Simulation summary

[r²SCAN] BiBa₅PO₂ (space group Cm): formation enthalpy = -1.88 eV per atom
[LDA] PtMnGe (space group P6₃/mmc): V/N = 13.9 Å^3/atom